Calculated properties

PBEsol+D3 run on 3C-SiC in #216 (remark: doubtful: it includes the strain energy of another functional's geometry) finished: relative total energy (P3m1 phase taken as zero) = -1.06 meV atom⁻¹